Computed values

## AgAl5 (Pmmm)
PET-OMat-S (machine-learned potential) results
remark: without LO-TO splitting
highest phonon wavenumber at q = 0 (without LO–TO splitting): 302 cm⁻¹

## SrIn₂P₂ (R3̄m)
optB88-vdW results
remark: without LO-TO splitting
highest phonon wavenumber at q = 0 (without LO–TO splitting): 268 cm⁻¹

## HfSn2Te6 (P-3m1), +1% biaxial strain in the (0001) plane
rVV10 results
remark: without LO-TO splitting
highest phonon wavenumber at q = 0 (without LO–TO splitting): 158 cm⁻¹

## V₂MoCr (Fm3̄m), under uniaxial strain of +1.5% in the [110] direction, other dimensions fixed
hybrid DFT (HSE06) results
remark: without LO-TO splitting
highest phonon wavenumber at q = 0 (without LO–TO splitting): 317 cm⁻¹